DFT results

Formula & Symmetry & System & Theory & Average volume per atom [Å^3/atom] \\
\hline
Cu4CoPtNi2 & P4mm, #99 & - & DFT (PBE) & 12 \\
In2Ga2AlP5 & C2, #5 & C2-type ordering & PET-OMat-S+D3(BJ) (machine-learned potential) & 22 \\